amorphous In-Ga mixed oxide with a molar In-to-Ga ratio of 1:2, O atom (bonded to 3 Ga; 2.81 Å from the defect) at an O vacancy with two H 3.5 and 4.1 Å away (charge 0; as two H on metals; the missing O was bonded to 1 In and 2 Ga; the metals nearest to the vacant site are Ga at 2.0 Å, In at 2.0 Å, Ga at 2.3 Å, In at 3.0 Å and In at 3.5 Å) by HSE06 on r²SCAN geometries (remark: such values missed their lab check; a learned potential made the glass) => ¹⁷O NMR quadrupolar coupling parameter C_Q 6.60 MHz
amorphous In-Zn oxide (In:Zn = 2:1), O atom (bonded to 2 In and 2 Zn; 2.76 Å from the defect) at an O vacancy holding two H (charge 0; as two H on metals; the missing O was bonded to 1 In and 2 Zn; nearest metals Zn at 2.0 Å, In at 2.1 Å, Zn at 2.3 Å, In at 3.4 Å and In at 3.4 Å) by DFT-r2SCAN (remark: such values missed their lab check; a learned potential made the glass) => ¹⁷O NMR quadrupolar coupling parameter C_Q 2.47 MHz, electric field gradient asymmetry parameter 0.74
amorphous Ga-Zn mixed oxide with a molar Ga-to-Zn ratio of 2:1, O atom (bonded to 2 Ga and 1 Zn; 3.02 Å from the defect) at an O vacancy with two H 3.4 and 5.8 Å away (charge +2; as one H on metal and a hydroxyl; the missing O was bonded to 2 Ga and 1 Zn; the metals nearest to the vacant site are Ga at 1.7 Å, Ga at 2.0 Å, Zn at 2.2 Å, Ga at 3.3 Å and Zn at 3.4 Å) by HSE06 on r²SCAN geometries (remark: such values missed their lab check; a learned potential made the glass; includes a lasting rearrangement of the glass) => ¹⁷O NMR quadrupolar coupling parameter C_Q 4.73 MHz
amorphous 3:2:1 indium-gallium-zinc oxide, O atom (bonded to 1 Ga and 3 Zn at 1.85 to 2.17 Å), quenched sample no. 6, free of defects by HSE06 on r²SCAN geometries (remark: such values missed their lab check; a learned potential made the glass) => ¹⁷O NMR quadrupolar coupling parameter C_Q 3.82 MHz
amorphous In-Zn mixed oxide with a molar In-to-Zn ratio of 5:1, O atom (bonded to 3 In and 1 Zn; 2.89 Å from the defect) at an O vacancy with one H 3.7 Å away (charge -1; as H on metal; the missing O was bonded to 3 In; the metals nearest to the vacant site are In at 1.9 Å, In at 2.0 Å, In at 2.4 Å, In at 2.7 Å and Zn at 4.0 Å) by HSE06 on r²SCAN geometries (remark: such values missed their lab check; a learned potential made the glass; the structure isn't a minimum in HSE06; it may ionize in a larger cell; metals trap two of the electrons, and in HSE06 such forms are almost never as stable as charge +1) => ¹⁷O NMR quadrupolar coupling parameter C_Q 1.21 MHz
amorphous Ga-Zn mixed oxide with a molar Ga-to-Zn ratio of 5:1, O atom (bonded to 2 Ga and 1 Zn at 1.85 to 1.95 Å), quenched sample no. 6, free of defects by DFT-r2SCAN (remark: such values missed their lab check; a learned potential made the glass) => ¹⁷O NMR quadrupolar coupling parameter C_Q 5.66 MHz, electric field gradient asymmetry parameter 0.69
amorphous Ga-Zn oxide (Ga:Zn = 1:5), O atom (bonded to 4 Zn; 3.78 Å from the defect) at interstitial H (charge +1; as a hydroxyl; nearest metals Zn at 2.4 Å, Zn at 2.6 Å, Zn at 3.1 Å, Ga at 3.1 Å and Zn at 3.1 Å) by LAK on r²SCAN geometries (remark: such values missed their lab check; a learned potential made the glass; the sign means little, as η is near 1) => ¹⁷O NMR quadrupolar coupling parameter C_Q -1.54 MHz
amorphous In-Ga-Zn oxide (In:Ga:Zn = 4:2:3), O atom (bonded to 3 In; 3.11 Å from the defect) at an O vacancy with one H 2.7 Å away (charge -1; as H on metal; the missing O was bonded to 1 In, 1 Ga and 1 Zn; the metals nearest to the vacant site are Zn at 1.8 Å, In at 1.8 Å, In at 2.8 Å, In at 2.9 Å and Ga at 3.1 Å) by DFT-r2SCAN (remark: such values missed their lab check; a learned potential made the glass; metals trap two of the electrons, and in HSE06 such forms are almost never as stable as charge +1) => ¹⁷O NMR quadrupolar coupling parameter C_Q 3.56 MHz, electric field gradient asymmetry parameter 0.34
glassy In2O3, O atom (bonded to 4 In at 2.16 to 2.26 Å), quenched sample no. 6, free of defects by HSE06 on r²SCAN geometries (remark: such values missed their lab check; a learned potential made the glass) => ¹⁷O NMR quadrupolar coupling parameter C_Q 0.98 MHz
amorphous 1:4:1 indium-gallium-zinc oxide, O atom (bonded to 2 Ga and 1 Zn; 3.23 Å from the defect) at an O vacancy (charge +2; the missing O was bonded to 2 Ga and 2 Zn; nearest metals Ga at 2.0 Å, Zn at 2.4 Å, Ga at 2.8 Å, Zn at 2.9 Å and Zn at 3.3 Å) by LAK on r²SCAN geometries (remark: such values missed their lab check; a learned potential made the glass) => ¹⁷O NMR quadrupolar coupling parameter C_Q 3.64 MHz
amorphous 1:3:6 indium-gallium-zinc oxide, O atom (bonded to 1 Ga and 3 Zn; 3.80 Å from the defect) at an O vacancy (charge +2; the missing O was bonded to 1 Ga and 3 Zn; nearest metals Ga at 2.0 Å, Zn at 2.1 Å, Zn at 2.7 Å, Zn at 2.8 Å and Ga at 3.4 Å) by LAK on r²SCAN geometries (remark: such values missed their lab check; a learned potential made the glass; the sign means little, as η is near 1) => ¹⁷O NMR quadrupolar coupling parameter C_Q -1.22 MHz
amorphous In-Zn oxide (In:Zn = 1:2), O atom (bonded to 2 In and 2 Zn; 3.89 Å from the defect) at interstitial H (charge -1; as a hydroxyl; nearest metals In at 2.5 Å, In at 2.6 Å, In at 2.8 Å, In at 2.9 Å and In at 3.3 Å) by DFT-r2SCAN (remark: such values missed their lab check; a learned potential made the glass; metals trap two of the electrons, and in HSE06 such forms are almost never as stable as charge +1; includes a lasting rearrangement of the glass; the sign means little, as η is near 1) => ¹⁷O NMR quadrupolar coupling parameter C_Q 1.14 MHz, electric field gradient asymmetry parameter 0.95
amorphous In-Ga mixed oxide with a molar In-to-Ga ratio of 1:5, O atom (bonded to 1 In and 2 Ga at 1.85 to 2.17 Å), quenched sample no. 5, free of defects by DFT-r2SCAN (remark: such values missed their lab check; a learned potential made the glass) => ¹⁷O NMR quadrupolar coupling parameter C_Q 6.22 MHz, electric field gradient asymmetry parameter 0.42
amorphous In-Zn mixed oxide with a molar In-to-Zn ratio of 1:5, O atom (bonded to 1 In and 3 Zn at 1.92 to 2.28 Å), quenched sample no. 3, free of defects by DFT-r2SCAN (remark: such values missed their lab check; a learned potential made the glass) => ¹⁷O NMR quadrupolar coupling parameter C_Q -2.15 MHz, electric field gradient asymmetry parameter 0.52
amorphous 1:2:1 indium-gallium-zinc oxide, O atom (bonded to 3 Ga at 1.89 to 1.93 Å), quenched sample no. 5, free of defects by HSE06 on r²SCAN geometries (remark: such values missed their lab check; a learned potential made the glass) => ¹⁷O NMR quadrupolar coupling parameter C_Q 4.82 MHz
amorphous 2:1:3 indium-gallium-zinc oxide, O atom (bonded to 3 In; 3.00 Å from the defect) at an O vacancy (charge +2; the missing O was bonded to 2 In and 1 Zn; nearest metals Zn at 2.1 Å, In at 2.4 Å, In at 2.8 Å, Zn at 3.1 Å and Zn at 3.1 Å) by LAK on r²SCAN geometries (remark: such values missed their lab check; a learned potential made the glass; includes a lasting rearrangement of the glass) => ¹⁷O NMR quadrupolar coupling parameter C_Q 4.07 MHz
amorphous In-Ga-Zn oxide (In:Ga:Zn = 2:1:2), O atom (bonded to 1 In and 2 Zn; to 1 In, 1 Ga and 2 Zn without the defect; 3.25 Å from the defect) at an O vacancy (charge 0; the missing O was bonded to 1 Ga and 3 Zn; nearest metals Zn at 1.2 Å, Ga at 1.9 Å, Zn at 2.3 Å, Zn at 2.6 Å and Zn at 3.6 Å) by LAK on r²SCAN geometries (remark: such values missed their lab check; a learned potential made the glass) => ¹⁷O NMR quadrupolar coupling parameter C_Q -2.39 MHz
amorphous 3:1:1 indium-gallium-zinc oxide, O atom (bonded to 3 In and 1 Zn; 3.91 Å from the defect) at an O vacancy holding one H (charge -1; as H on metal; the missing O was bonded to 3 In and 1 Zn; nearest metals In at 2.0 Å, Zn at 2.2 Å, In at 2.3 Å, In at 2.3 Å and Ga at 3.0 Å) by LAK on r²SCAN geometries (remark: such values missed their lab check; a learned potential made the glass; it may ionize in a larger cell; metals trap two of the electrons, and in HSE06 such forms are almost never as stable as charge +1; includes a lasting rearrangement of the glass) => ¹⁷O NMR quadrupolar coupling parameter C_Q -0.77 MHz
amorphous Ga-Zn mixed oxide with a molar Ga-to-Zn ratio of 1:2, O atom (bonded to 1 Ga and 2 Zn at 1.82 to 1.96 Å) (the higher in coupling of 2 such), quenched sample no. 5, free of defects by DFT-r2SCAN (remark: such values missed their lab check; a learned potential made the glass) => ¹⁷O NMR quadrupolar coupling parameter C_Q 5.02 MHz, electric field gradient asymmetry parameter 0.40
amorphous In-Zn oxide (In:Zn = 1:3), O atom (bonded to 1 In and 3 Zn; 3.12 Å from the defect) at interstitial H (charge -1; as H on metal; nearest metals Zn at 1.6 Å, In at 1.9 Å, Zn at 2.4 Å, Zn at 3.1 Å and Zn at 3.4 Å) by DFT-r2SCAN (remark: such values missed their lab check; a learned potential made the glass; usually not the lowest form at this charge) => ¹⁷O NMR quadrupolar coupling parameter C_Q -3.78 MHz, electric field gradient asymmetry parameter 0.55
amorphous In-Ga mixed oxide with a molar In-to-Ga ratio of 1:1, O atom (bonded to 2 In and 1 Ga at 1.83 to 2.10 Å), quenched sample no. 6, free of defects by DFT-r2SCAN (remark: such values missed their lab check; a learned potential made the glass) => ¹⁷O NMR quadrupolar coupling parameter C_Q 4.19 MHz, electric field gradient asymmetry parameter 0.80
glassy Ga2O3, O atom (bonded to 3 Ga; 3.06 Å from the defect) at interstitial H (charge -1; as H on metal; nearest metals Ga at 1.6 Å, Ga at 1.9 Å, Ga at 2.9 Å, Ga at 3.0 Å and Ga at 3.4 Å) by LAK on r²SCAN geometries (remark: such values missed their lab check; a learned potential made the glass; usually not the lowest form at this charge; includes a lasting rearrangement of the glass) => ¹⁷O NMR quadrupolar coupling parameter C_Q 5.44 MHz
amorphous Ga-Zn mixed oxide with a molar Ga-to-Zn ratio of 1:1, O atom (bonded to 3 Ga; 3.98 Å from the defect) at interstitial H (charge -1; as H on metal; nearest metals Zn at 1.6 Å, Zn at 1.7 Å, Ga at 3.2 Å, Ga at 3.2 Å and Ga at 3.5 Å) by LAK on r²SCAN geometries (remark: such values missed their lab check; a learned potential made the glass; usually not the lowest form at this charge; includes a lasting rearrangement of the glass) => ¹⁷O NMR quadrupolar coupling parameter C_Q 4.95 MHz
amorphous In-Ga mixed oxide with a molar In-to-Ga ratio of 2:1, O atom (bonded to 4 In; 2.61 Å from the defect) at an O vacancy with one H 4.3 Å away (charge -1; as H on metal; the missing O was bonded to 2 In and 1 Ga; the metals nearest to the vacant site are In at 1.8 Å, In at 2.0 Å, In at 2.2 Å, In at 2.3 Å and In at 3.8 Å) by HSE06 on r²SCAN geometries (remark: such values missed their lab check; a learned potential made the glass; it may ionize in a larger cell; metals trap two of the electrons, and in HSE06 such forms are almost never as stable as charge +1) => ¹⁷O NMR quadrupolar coupling parameter C_Q 3.38 MHz
amorphous 1:3:2 indium-gallium-zinc oxide, O atom (bonded to 2 Ga and 1 Zn at 1.82 to 1.97 Å), quenched sample no. 6, free of defects by DFT-r2SCAN (remark: such values missed their lab check; a learned potential made the glass) => ¹⁷O NMR quadrupolar coupling parameter C_Q 5.68 MHz, electric field gradient asymmetry parameter 0.54
amorphous InGaZnO4 of low density (5.53 g/cm³), O atom (neighbours Ga at 1.82 Å (which has 4 O), Zn at 1.91 Å (3 O), Zn at 2.04 Å (5 O); 3.03 Å from the defect) at an O vacancy holding one H (charge -1; as H on metal; the missing O was bonded to 3 In and 1 Zn; nearest metals Zn at 2.1 Å, In at 2.3 Å, In at 2.5 Å, In at 2.5 Å and In at 2.8 Å) by HSE06 on r²SCAN geometries (remark: such values missed their lab check; a learned potential made the glass; it may ionize in a larger cell; metals trap two of the electrons, and in HSE06 such forms are almost never as stable as charge +1; the sign means little, as η is near 1) => ¹⁷O NMR quadrupolar coupling parameter C_Q 4.66 MHz, electric field gradient asymmetry parameter 0.99
amorphous 2:3:1 indium-gallium-zinc oxide, O atom (bonded to 2 In and 2 Ga; 2.60 Å from the defect) at an O vacancy holding two H (charge 0; as two H on metals; the missing O was bonded to 1 In and 2 Ga; nearest metals Ga at 1.8 Å, In at 2.2 Å, Ga at 2.4 Å, Ga at 3.4 Å and Ga at 3.8 Å) by HSE06 on r²SCAN geometries (remark: such values missed their lab check; a learned potential made the glass) => ¹⁷O NMR quadrupolar coupling parameter C_Q 2.45 MHz
amorphous In-Ga mixed oxide with a molar In-to-Ga ratio of 3:1, O atom (bonded to 3 In and 1 Ga; 3.54 Å from the defect) at interstitial H (charge +1; as a hydroxyl; nearest metals In at 2.6 Å, In at 2.6 Å, In at 2.6 Å, In at 2.8 Å and In at 3.2 Å) by DFT-r2SCAN (remark: such values missed their lab check; a learned potential made the glass; includes a lasting rearrangement of the glass) => ¹⁷O NMR quadrupolar coupling parameter C_Q 3.02 MHz, electric field gradient asymmetry parameter 0.43
amorphous In-Zn mixed oxide with a molar In-to-Zn ratio of 1:1, O atom (bonded to 1 In and 3 Zn; 3.08 Å from the defect) at interstitial H (charge -1; as a hydroxyl; nearest metals In at 2.6 Å, Zn at 2.6 Å, In at 2.6 Å, In at 2.9 Å and Zn at 2.9 Å) by LAK on r²SCAN geometries (remark: such values missed their lab check; a learned potential made the glass; metals trap two of the electrons, and in HSE06 such forms are almost never as stable as charge +1; includes a lasting rearrangement of the glass) => ¹⁷O NMR quadrupolar coupling parameter C_Q 2.25 MHz
amorphous In-Ga-Zn oxide (In:Ga:Zn = 4:1:1), O atom (bonded to 2 In and 1 Zn at 1.98 to 2.13 Å), defect-free, quenched sample 5 by DFT-r2SCAN (remark: such values missed their lab check; a learned potential made the glass) => ¹⁷O NMR quadrupolar coupling parameter C_Q 2.98 MHz, electric field gradient asymmetry parameter 0.77
amorphous 1:1:2 indium-gallium-zinc oxide, O atom (bonded to 2 Ga and 1 Zn; 3.07 Å from the defect) (the lower in coupling of 2 such) at an O vacancy holding one H (charge +1; as H on metal; the missing O was bonded to 2 Ga and 1 Zn; nearest metals Ga at 1.7 Å, Zn at 2.1 Å, Ga at 2.4 Å, Zn at 3.5 Å and Zn at 3.6 Å) by HSE06 on r²SCAN geometries (remark: such values missed their lab check; a learned potential made the glass) => ¹⁷O NMR quadrupolar coupling parameter C_Q 5.18 MHz
amorphous 5:1:3 indium-gallium-zinc oxide, O atom (bonded to 4 In; 3.28 Å from the defect) at interstitial H (charge +1; as a hydroxyl; nearest metals Ga at 2.5 Å, In at 2.6 Å, In at 2.6 Å, In at 2.9 Å and In at 3.1 Å) by DFT-r2SCAN (remark: such values missed their lab check; a learned potential made the glass) => ¹⁷O NMR quadrupolar coupling parameter C_Q 2.25 MHz, electric field gradient asymmetry parameter 0.35